HSE06 run on trigonal CdSb2 in P-3m1 (remark: doubtful: it includes the strain energy of another functional's geometry) finished: structural energy difference relative to the I4122 form = 139.8 meV/atom